DFT results

LiPt3 (Pm-3m) / r2SCAN / atomic volume 14.3 Å^3/atom